According to hybrid DFT (HSE06), ZrTeSe (space group P3m1) has a computed bandgap of 0.23 eV.
At the r²SCAN+rVV10 level, NpPd2Te (space group Fm-3m) shows a computed bandgap of 0.00 eV.